DFT results

At the r2SCAN+rVV10 level, WTeSe (P-3m1) (at 600 K) shows a lattice thermal conductivity of 12 W/(m K), an isotopically pure lattice thermal conductivity of 13 W/(m K), a lattice thermal conductivity in 100 nm grains of 7.3 W/(m K), a lattice thermal diffusivity of 7.0 mm²/s, an isochoric heat capacity of 1.77 MJ/(m³ K) and a heat capacity weighted anharmonic linewidth percent of frequency of 0.61. At the r2SCAN+rVV10 level, hexagonal MoCrS4 (P-6m2) (temperature: 600 K) shows a lattice thermal conductivity of 25 W/(m K), an isotopically pure lattice thermal conductivity of 26 W/(m K), a lattice thermal conductivity in 100 nm grains of 15 W/(m K), a lattice thermal diffusivity of 11 mm²/s, an isochoric heat capacity of 2.24 MJ/(m³ K) and a heat capacity weighted anharmonic linewidth percent of frequency of 0.64.